Simulation summary

We ran HSE06 on Ru12AlGa2 (I4/m) and found that its theoretical E_g is 0.0 eV.